{"formula": "O₄SiTh", "sg": "I4₁/amd", "case": "(110) facet, 7.6 Å film", "xc": "DFT-r2SCAN", "surface energy [J/m²]": 1.26}
{"formula": "Al₃Cu", "sg": "C2/m", "case": "(010) facet, 7.0 Å film", "xc": "EAM (force field)", "surface energy [J/m²]": 1.27}
{"formula": "Al₄As₂PSb", "sg": "P3m1", "case": "(112̄0) facet, 6.1 Å film", "xc": "DFT-PBE", "surface energy [J/m²]": 0.60}
{"formula": "MgSiO3", "sg": "R3c", "case": "(11-20) surface, 4.9 Å film", "xc": "MACE-MPA-0 (machine-learned potential)", "surface energy [J/m²]": 0.83}
{"formula": "corundum-type Ga₂O₃", "case": "(0001) facet, 6.8 Å film", "xc": "PBEsol+D3(BJ)", "remark": "doubtful: it includes the strain energy of another functional's geometry", "surface energy [J/m²]": 1.84}
{"formula": "NbO₄Ti", "sg": "I4̄m2", "case": "(100) facet, 5.9 Å film", "xc": "DFT-r2SCAN", "remark": "doubtful: it includes the strain energy of another functional's geometry", "surface energy [J/m²]": 0.92}
{"formula": "O₃SnZn", "sg": "C2/m", "case": "(001) facet, 17.6 Å film", "xc": "PBE+U", "remark": "doubtful: it includes the strain energy of another functional's geometry", "surface energy [J/m²]": 0.66}
{"formula": "ZrO2", "sg": "P42/nmc", "case": "(100) surface, 16.3 Å film", "observed": "ZrO2 (tetragonal, P42/nmc): mean surface energy 0.9 J/m² (powder, nanostructure, surface enthalpy, nanocrystalline, area from XRD crystallite size, oxide melt solution calorimetry)", "xc": "DFT-PBE", "surface energy [J/m²]": 1.09}
{"formula": "rutile O₂V", "case": "(100) facet, 4.5 Å film", "xc": "DFT-PBE", "remark": "doubtful: it includes the strain energy of another functional's geometry", "surface energy [J/m²]": 0.67}
{"formula": "chalcopyrite CuInSe2", "sg": "I-42d", "case": "(110) surface, 8.2 Å film", "xc": "DFT (LDA)", "remark": "doubtful: it includes the strain energy of another functional's geometry", "surface energy [J/m²]": 0.52}
{"formula": "AlGa₂Li₃S₃Se₃", "sg": "Cm", "case": "(010) facet, 11.0 Å film", "xc": "DFT-r2SCAN", "surface energy [J/m²]": 0.09}
{"formula": "FeB-type SiTi", "sg": "Pnma", "case": "(100) facet, 12.9 Å film", "xc": "PET-OMat-S (machine-learned potential)", "surface energy [J/m²]": 2.27}
{"formula": "Ga₂PSb", "sg": "Pmn2₁", "case": "(100) facet, 8.3 Å film", "xc": "DFT-PBE", "surface energy [J/m²]": 0.38}
{"formula": "AlVO4", "sg": "I-4m2", "case": "(100) surface, 7.4 Å film", "xc": "PET-OMat-S (machine-learned potential)", "surface energy [J/m²]": 0.27}
{"formula": "GaInPSb", "sg": "R3m", "case": "(112̄0) facet, 8.6 Å film", "xc": "PET-OMAD-S (machine-learned potential)", "surface energy [J/m²]": 0.34}
{"formula": "BCCuRu", "sg": "Amm2", "case": "(010) facet, 3.5 Å film", "xc": "rev-vdW-DF2", "remark": "doubtful: it includes the strain energy of another functional's geometry", "surface energy [J/m²]": 1.97}
{"formula": "InN₂Sc", "sg": "P3m1", "case": "(112̄0) facet, 5.3 Å film", "xc": "MACE-MPA-0+D3(BJ) (machine-learned potential)", "surface energy [J/m²]": 1.68}
{"formula": "CoMn₂NiP₂", "sg": "P2₁/m", "case": "(010) facet, 3.4 Å film", "xc": "PET-OMat-S (machine-learned potential)", "surface energy [J/m²]": 1.86}
{"formula": "Co", "sg": "Fm3̄m", "case": "(110) facet, 20.0 Å film", "observed": "Co (Fm-3m): mean surface energy 2.282 J/m² (high temperature, near melting point)", "xc": "DFT-PBEsol", "remark": "doubtful: it includes the strain energy of another functional's geometry", "surface energy [J/m²]": 2.79}
{"formula": "NbO₅Ta", "sg": "Cm", "case": "(010) facet, 7.7 Å film", "xc": "SevenNet-l3i5 (machine-learned potential)", "surface energy [J/m²]": 0.64}
{"formula": "NNb", "sg": "I4₁md", "case": "(110) facet, 5.1 Å film", "xc": "BLYP", "remark": "doubtful: it includes the strain energy of another functional's geometry", "surface energy [J/m²]": 2.21}
{"formula": "O₅Ta₂", "sg": "Cmmm", "case": "(010) facet, 13.0 Å film", "xc": "MACE-MPA-0+D3(BJ) (machine-learned potential)", "surface energy [J/m²]": 0.92}
{"formula": "Mo₂Nb", "sg": "P3̄m1", "case": "(101̄0) facet, 13.1 Å film", "xc": "WC", "remark": "doubtful: it includes the strain energy of another functional's geometry", "surface energy [J/m²]": 2.60}
{"formula": "AlAsNi₂", "sg": "Pmc2₁", "case": "(010) facet, 11.1 Å film", "xc": "DFT-PBEsol", "surface energy [J/m²]": 1.33}